Simulation summary

With strained cells' stresses (r²SCAN), we obtain for AgZnGaSe3 [C2221] (temperature: 600, bands: hse06, carriers: electrons, doping: 19) a longitudinal modulus C$_{L}$ as entered in AMSET of 90 GPa.
With strained cells' stresses (r²SCAN+U), we obtain for CuCdVO$_{4}$ [Cmcm, orthorhombic] a longitudinal modulus C$_{L}$ as entered in AMSET of 167 GPa.
Calculations on AgSbTeO$_{6}$ [P-31c, trigonal] with strained cells' stresses (r²SCAN) yield a longitudinal modulus C$_{L}$ as entered in AMSET of 122 GPa.
Calculations on ZnSbO$_{2}$Cl [P2$_{1}$/m, monoclinic] with strained cells' stresses (r²SCAN+rVV10) yield a longitudinal modulus C$_{L}$ as entered in AMSET of 89 GPa.
With strained cells' stresses (r²SCAN), we obtain for ordered Hg$_{0.5}$Zn$_{0.5}$S [R3m, rhombohedral] a longitudinal modulus C$_{L}$ as entered in AMSET of 95 GPa.
With strained cells' stresses (r²SCAN+rVV10), we obtain for Ba2BiInS5 [Cmc21] a longitudinal modulus C$_{L}$ as entered in AMSET of 77 GPa.
With strained cells' stresses (r²SCAN+rVV10), we obtain for Sr3Ga2As4 [C2/c] (temperature: 600, carriers: holes, doping: 19) a longitudinal modulus C$_{L}$ as entered in AMSET of 88 GPa.
Calculations on chalcopyrite copper aluminum disulfide [I-42d, tetragonal] with strained cells' stresses (r²SCAN) yield a longitudinal modulus C$_{L}$ as entered in AMSET of 140 GPa.
Calculations on BaIn2Sb4 [Pnma] (temperature: 900, bands: hse06, carriers: holes, doping: 19) with strained cells' stresses (r²SCAN) yield a longitudinal modulus C$_{L}$ as entered in AMSET of 61 GPa.
Calculations on Sr3Rh(CN)3 [P63/m] with strained cells' stresses (r²SCAN) yield a longitudinal modulus C$_{L}$ as entered in AMSET of 93 GPa.
With strained cells' stresses (r²SCAN), we obtain for B1 yttrium nitride a longitudinal modulus C$_{L}$ as entered in AMSET of 341 GPa.
Calculations on β-silver gallium oxide (temperature: 300, bands: hse06, carriers: holes, doping: 19) with strained cells' stresses (r²SCAN) yield a longitudinal modulus C$_{L}$ as entered in AMSET of 134 GPa.
Calculations on AlGeTe$_{3}$ [P-31m, trigonal] (temperature: 600, carriers: electrons, doping: 19) with strained cells' stresses (r²SCAN+rVV10) yield a longitudinal modulus C$_{L}$ as entered in AMSET of 51 GPa.
Calculations on CdAlSbTe [R3m, rhombohedral] with strained cells' stresses (r²SCAN+rVV10) yield a longitudinal modulus C$_{L}$ as entered in AMSET of 79 GPa.
Calculations on ordered CuIn$_{0.5}$Al$_{0.5}$SeS [C2, monoclinic] with strained cells' stresses (r²SCAN) yield a longitudinal modulus C$_{L}$ as entered in AMSET of 111 GPa.
With strained cells' stresses (r²SCAN), we obtain for CuMg2GaTe4 [I-42m] a longitudinal modulus C$_{L}$ as entered in AMSET of 69 GPa.
With strained cells' stresses (r²SCAN+rVV10), we obtain for antimony telluride (Sb$_{2}$Te$_{3}$) [Pnma, orthorhombic] a longitudinal modulus C$_{L}$ as entered in AMSET of 36 GPa.
With strained cells' stresses (r²SCAN+rVV10), we obtain for Si$_{2}$BP [I-42d, tetragonal] (temperature: 900, bands: hse06, carriers: electrons, doping: 19) a longitudinal modulus C$_{L}$ as entered in AMSET of 268 GPa.
With strained cells' stresses (r²SCAN), we obtain for NaAlSe$_{2}$ [I4/mcm, tetragonal] a longitudinal modulus C$_{L}$ as entered in AMSET of 48 GPa.
Calculations on ordered Mg$_{0.5}$Cd$_{0.5}$Se$_{0.5}$S$_{0.5}$ [Pna2$_{1}$, orthorhombic] (temperature: 600, bands: hse06, carriers: electrons, doping: 19) with strained cells' stresses (r²SCAN) yield a longitudinal modulus C$_{L}$ as entered in AMSET of 78 GPa.
With strained cells' stresses (r²SCAN+rVV10), we obtain for SnP$_{2}$Se$_{3}$S$_{3}$ [R3, rhombohedral] a longitudinal modulus C$_{L}$ as entered in AMSET of 44 GPa.
With strained cells' stresses (r²SCAN), we obtain for KAs [P2$_{1}$2$_{1}$2$_{1}$, orthorhombic] a longitudinal modulus C$_{L}$ as entered in AMSET of 30 GPa.
With strained cells' stresses (r²SCAN), we obtain for BaCuScS3 [Cmcm] a longitudinal modulus C$_{L}$ as entered in AMSET of 117 GPa.
With strained cells' stresses (r²SCAN+rVV10), we obtain for BaHgO$_{2}$ [R-3m, rhombohedral] (temperature: 300, bands: hse06, carriers: electrons, doping: 19) a longitudinal modulus C$_{L}$ as entered in AMSET of 67 GPa.